Compound & Space group & Theory & Volume [Å³/atom] \\
\hline
ordered NaBr0.75Cl0.25 & Pm-3m & PBE & 26.4 \\
GeCSi6 & R3 & PET-OMat-S (machine-learned potential) & 16.2 \\